Computed values

In-Ga-O in the amorphous phase (In:Ga at. ratio 2:1), In atom (bonded to 5 O; to 6 O without the defect; 3.96 Å from the defect) at an O vacancy (charge +2; the missing O was bonded to 2 In and 1 Ga; nearest metals In at 2.2 Å, In at 2.2 Å, Ga at 2.9 Å, In at 3.1 Å and Ga at 3.2 Å); LAK on r²SCAN geometries (remark: such values missed their lab check, which had only other elements; a learned potential made the glass); ¹¹⁵In NMR quadrupolar coupling parameter C_Q: 247 MHz
In-Ga-O in the amorphous phase (In:Ga at. ratio 1:1), In atom (bonded to 5 O at 2.04 to 2.32 Å), non-defective cell, melt-quench realization 7; HSE06 on r²SCAN geometries (remark: such values missed their lab check, which had only other elements; a learned potential made the glass); ¹¹⁵In NMR quadrupolar coupling parameter C_Q: -435 MHz
In-Zn-O in the amorphous phase (In:Zn at. ratio 2:1), In atom (bonded to 5 O; 3.90 Å from the defect) at interstitial H (charge +1; as a hydroxyl; nearest metals Zn at 2.3 Å, In at 2.6 Å, In at 2.7 Å, In at 2.8 Å and In at 3.0 Å); HSE06 on r²SCAN geometries (remark: such values missed their lab check, which had only other elements; a learned potential made the glass); ¹¹⁵In NMR quadrupolar coupling parameter C_Q: 212 MHz
a-InGaZnO (In:Ga:Zn = 4:1:1), In atom (with a share of the trapped electrons; neighbours O at 2.10, 2.18, 2.21 and 2.39 Å; nearest metal In at 2.92 Å; 1.88 Å from the defect) at an O vacancy (charge 0; the missing O was bonded to 4 In; nearest metals In at 1.9 Å, In at 2.2 Å, In at 2.3 Å, In at 2.7 Å and In at 3.9 Å); HSE06 on r²SCAN geometries (remark: such values missed their lab check, which had only other elements; a learned potential made the glass; the sign means little, as η is near 1); ¹¹⁵In NMR quadrupolar coupling parameter C_Q: 180 MHz; quadrupolar asymmetry parameter ηQ: 0.98
amorphous In-Ga-Zn oxide (In:Ga:Zn = 3:2:1), In atom (bonded to 5 O at 2.05 to 2.20 Å), defect-free, quenched sample 5; r2SCAN (remark: such values missed their lab check, which had only other elements; a learned potential made the glass); ¹¹⁵In NMR quadrupolar coupling parameter C_Q: 287 MHz; quadrupolar asymmetry parameter ηQ: 0.47
a-InGaZnO4, In atom (with a share of the trapped electrons; neighbours O at 2.16, 2.18, 2.43 and 2.59 Å; nearest metal Ga at 2.75 Å; 1.73 Å from the defect) at an O vacancy with one H 4.0 Å away (charge -1; as H on metal; the missing O was bonded to 1 In, 1 Ga and 1 Zn; the metals nearest to the vacant site are Ga at 1.4 Å, In at 1.7 Å, Zn at 2.2 Å, Zn at 3.3 Å and In at 3.5 Å); HSE06 on r²SCAN geometries (remark: such values missed their lab check, which had only other elements; a learned potential made the glass; metals trap two of the electrons, and in HSE06 such forms are almost never as stable as charge +1); ¹¹⁵In NMR quadrupolar coupling parameter C_Q: -355 MHz; quadrupolar asymmetry parameter ηQ: 0.70
amorphous In-Ga-Zn oxide (In:Ga:Zn = 2:3:1), In atom (bonded to 6 O; 2.80 Å from the defect) at an O vacancy holding two H (charge +2; as one H on metal and a hydroxyl; the missing O was bonded to 1 In and 2 Ga; nearest metals Ga at 1.9 Å, In at 2.1 Å, Ga at 2.5 Å, In at 3.1 Å and Ga at 3.5 Å); r2SCAN (remark: such values missed their lab check, which had only other elements; a learned potential made the glass); ¹¹⁵In NMR quadrupolar coupling parameter C_Q: -187 MHz; quadrupolar asymmetry parameter ηQ: 0.47
a-InGaZnO (In:Ga:Zn = 10:1:1), In atom (bonded to 6 O; 2.82 Å from the defect) at interstitial H (charge -1; as a hydroxyl; nearest metals In at 2.6 Å, In at 2.6 Å, In at 2.8 Å, In at 2.9 Å and Zn at 2.9 Å); r2SCAN (remark: such values missed their lab check, which had only other elements; a learned potential made the glass; metals trap two of the electrons, and in HSE06 such forms are almost never as stable as charge +1; includes a lasting rearrangement of the glass; the sign means little, as η is near 1); ¹¹⁵In NMR quadrupolar coupling parameter C_Q: -112 MHz; quadrupolar asymmetry parameter ηQ: 0.96
In-Zn-O in the amorphous phase (In:Zn at. ratio 5:1), In atom (bonded to 5 O; 3.90 Å from the defect) at an O vacancy (charge +2; the missing O was bonded to 2 In and 1 Zn; nearest metals Zn at 2.1 Å, In at 2.5 Å, In at 2.5 Å, Zn at 2.6 Å and In at 3.4 Å); HSE06 on r²SCAN geometries (remark: such values missed their lab check, which had only other elements; a learned potential made the glass); ¹¹⁵In NMR quadrupolar coupling parameter C_Q: 259 MHz
a-InGaZnO (In:Ga:Zn = 5:1:3), In atom (bonded to 5 O at 2.05 to 2.57 Å), non-defective cell, melt-quench realization 5; HSE06 on r²SCAN geometries (remark: such values missed their lab check, which had only other elements; a learned potential made the glass; the sign means little, as η is near 1); ¹¹⁵In NMR quadrupolar coupling parameter C_Q: -347 MHz
In-Ga-O in the amorphous phase (In:Ga at. ratio 1:2), In atom (bonded to 6 O; 3.91 Å from the defect) at an O vacancy holding two H (charge +2; as one H on metal and a hydroxyl; the missing O was bonded to 2 In and 1 Ga; nearest metals Ga at 1.9 Å, In at 2.7 Å, Ga at 3.0 Å, Ga at 3.2 Å and In at 3.4 Å); LAK on r²SCAN geometries (remark: such values missed their lab check, which had only other elements; a learned potential made the glass); ¹¹⁵In NMR quadrupolar coupling parameter C_Q: -187 MHz
amorphous In-Ga-Zn oxide (In:Ga:Zn = 4:2:3), In atom (bonded to 5 O; 3.38 Å from the defect) at an O vacancy (charge +2; the missing O was bonded to 4 In; nearest metals In at 2.3 Å, In at 2.5 Å, In at 2.6 Å, Zn at 3.2 Å and In at 3.4 Å); LAK on r²SCAN geometries (remark: such values missed their lab check, which had only other elements; a learned potential made the glass; the sign means little, as η is near 1); ¹¹⁵In NMR quadrupolar coupling parameter C_Q: -351 MHz